DFT results

fcc Rh symmetric tilt Σ5 (210)/[001] GB with Ta solute, replacing Rh at the most compressed boundary site, coverage of one solute atom per 0.81 nm² / r2SCAN (remark: this method missed its lab check) / segregation energy from a substitutional site in bulk Rh (negative if bound): -0.10 eV